DFT results

- NbSi₂ in P6₂22, No. 180, Na hopping between interstitial positions: r²SCAN m_Na, lowest-energy state 0 μB, defect-induced volume change upon relaxation, lowest-energy state 23.9 Å3, shortest Na-Si distance in the lowest-energy state 2.33 Å, shortest Na-Nb distance in the lowest-energy state 2.53 Å
- TaB₂ in P6/mmm, No. 191, Na hopping between interstitial positions: r²SCAN m_Na, lowest-energy state 0 μB, defect-induced volume change upon relaxation, lowest-energy state 23.7 Å3, shortest Na-B distance in the lowest-energy state 2.06 Å, shortest Na-Ta distance in the lowest-energy state 2.60 Å